First-principles data

1. Y3ScC2 (space group R-3m): HSE12s bulk modulus 73 GPa
2. ordered Sn<sub>0.1</sub>Si<sub>0.7</sub>Ge<sub>0.2</sub> (space group Cm, monoclinic): DFT (PBEsol) shear modulus (Hill average) 53.51 GPa, Young's modulus (Hill average) 131.5 GPa, highest zone-centre vibration of the computed cell 484.1 cm⁻¹, energy of mixing from SnGe9 and SnSi9 in the Imm2 structure 10.09 meV/atom, Poisson's ratio (Hill average) 0.229, Vickers hardness (empirical estimate) 8.079 GPa
3. intermetallic LiNbRhTl (space group F-43m, cubic): mBJ mean electron effective mass 0.31 m_e
4. Sr3CaGa2 (space group P4/mmm): WC volume 33.6 Å³/atom
5. Sn<sub>2</sub>PbSi (tin lead silicide) (space group P-6m2, hexagonal), uniaxially strained by -3% along [0001]: r2SCAN meta-GGA (remark: without LO-TO splitting) highest zone-center phonon frequency 421 cm-1
6. CaHfN2 (space group P4/nmm): DFT-LDA (remark: doubtful) mean electron effective mass 0.33 m_e
7. KNa<sub>4</sub>CuO<sub>2</sub>Se (space group P4/mmm, tetragonal), uniaxially strained by +3% along [001]: LDA+U mean electronic relative permittivity 3.610, long-wavelength refractive index (mean over directions) 1.900
8. ZrMo<sub>2</sub>N (zirconium molybdenum nitride) (space group P4/nmm, tetragonal), with the lattice vectors of ZrNb<sub>2</sub>N: r2SCAN meta-GGA mean distance to the nearest neighbour 2.394 Å, mean distance from the Mo site to its first shell of neighbours 2.765 Å
9. Co2Sn3Pb (space group Fmm2), at 4 GPa: HISS+SOC volume 17.4 Å³/atom
10. Ca<sub>6</sub>Ge<sub>2</sub>O (space group Fm-3m, cubic), with the lattice vectors of Ca<sub>6</sub>Sn<sub>2</sub>O: SevenNet-l3i5 (machine-learned potential) lowest optical phonon at the zone centre (negative if imaginary) -84.12 cm⁻¹
11. H<sub>3</sub>SBr (space group R3m, rhombohedral), uniaxially strained by -3% along [1-100]: HSE06+D3 volume 15.9 Å³/atom
12. Ga<sub>5</sub>C<sub>3</sub>N (space group P6<sub>3</sub>mc, hexagonal): DFT (PBEsol) calculated band gap 0.32 eV
13. intermetallic MgAg<sub>2</sub>Sn (space group P4/mmm, tetragonal): DFT-LDA density of states within about 0.2 eV of the Fermi level 0.292 states/eV per atom
14. HfSeH<sub>2</sub> (space group Pmn2<sub>1</sub>, orthorhombic), uniaxially strained by +1% along [100]: DFT (PBEsol) density of states within about 0.2 eV of the Fermi level 0.009 states/eV per atom, energy relative to the unstrained cell 0.779 meV/atom, uniaxial stress, positive in tension 2.131 GPa
15. ordered Si<sub>0.25</sub>Ge<sub>0.75</sub>O<sub>2</sub> (space group P-4, tetragonal): r2SCAN meta-GGA volume 15.6 Å³/atom
16. B2 CuPd (space group Pm-3m, cubic): rev-vdW-DF2 density of states within about 0.4 eV of the Fermi level 1.167 states/eV per atom
17. AuMgBi (space group P3m1): r2SCAN meta-GGA volume 24.1 Å³/atom
18. Cu<sub>2</sub>GaScS<sub>4</sub> (copper gallium scandium sulfide) (space group I-42m, tetragonal): DFT (PBEsol) lowest optical phonon at the zone centre (negative if imaginary) 68.63 cm⁻¹
19. RuPtO4 (space group Cmmm): r2SCAN meta-GGA density of states within about 0.2 eV of the Fermi level 0.587 states/eV per atom
20. SrNiIn3 (space group Fmm2): AM05 (remark: doubtful) density of states within about 0.4 eV of the Fermi level 0.548 states/eV per atom
21. Y3ZrN4 (space group Cmmm): rev-vdW-DF2 (remark: doubtful: it includes the strain energy of another functional's geometry) formation energy -1.98 eV/atom
22. Pb<sub>4</sub>HgSe<sub>2</sub>Te<sub>3</sub> (space group R3m, rhombohedral): HSE06 hybrid DFT calculated smallest direct gap 1.169 eV
23. wurtzite GaN (space group P63mc), +4.5% shear strain between [11-20] and [1-100]: Tersoff (force field) energy relative to the unstrained cell 6.714 meV/atom, shear stress 4.239 GPa
24. SrRuIrSe6 (space group P312): HSE06 hybrid DFT lowest optical phonon at the zone centre (negative if imaginary) -54.27 cm⁻¹